DFT-r2SCAN run on (111)-oriented Si slab with one Si-H bond per top atom, to which 1.7 HCl per nm² is then added, recoil ejection of Cl from the surface, kick along the outward normal to the Cl atom, which has 1 Cl-Si bond to the surface and lies 0.26 Å below the highest atom, 1.15 nm² cell at 0 K (remark: this method missed its lab check on differences between elements' cohesive energies) finished: frozen-geometry removal energy E_rem of neutral Cl = 4.16 eV
RPBE on r2SCAN geometries run on H-terminated Si0.5Ge0.5(100)-(2×1) (one H per dimer atom), recoil ejection of GeH from the surface, kick 25° from the outward normal at a random open azimuth to the group GeH as a whole, which has 2 Ge-Ge and 1 Ge-Si bonds to the surface and whose Ge lies 1.45 Å below the highest atom, 1.22 nm² cell at 0 K (remark: not checked against measurements) finished: energy to remove a neutral GeH fragment to infinity without any relaxation = 5.15 eV
DFT-r2SCAN run on α-cristobalite SiO2(101) with 4.9 Si-H per nm², recoil ejection of SiH from the surface, kick along the outward normal to the group SiH as a whole, which has 3 Si-O bonds to the surface and whose Si lies 1.35 Å below the highest atom, 1.63 nm² cell at 0 K (remark: not checked against measurements) finished: energy to remove a neutral SiH fragment to infinity without any relaxation = 16.31 eV